- regular Si-O bond near the interface of nitrided SiO2 on 4H-SiC(11-20), 0.7 Å into the amorphous SiO2 from interface 1, total charge 0, reaction: Si-O + H2 → Si-H + H-O: r²SCAN+rVV10 + transition-state theory with a kT/h prefactor (remark: one path at one site in one model; not checked against measurements) log10 of the zero-point-corrected forward rate per second (at 125 °C) -18.4, log10 of the zero-point-corrected forward rate per second (at 400 °C) -5.4, log10 of the zero-point-corrected reverse rate per second (at 125 °C) 7.6, log10 of the zero-point-corrected reverse rate per second (at 400 °C) 10.0
- threefold-coordinated Si atom (O_3≡Si•) near the interface of SiO2 on Si(001) (model 3), 3.6 Å into the amorphous SiO2 from interface 2, total charge 0, reaction: Si• + HCl → Si-Cl + H: RPBE + transition-state theory with a kT/h prefactor (remark: one path at one site in one model; the released atom ends up bonded, not free; not checked against measurements) log10 of the zero-point-corrected forward rate per second (at 125 °C) 6.6, log10 of the zero-point-corrected forward rate per second (at 400 °C) 9.4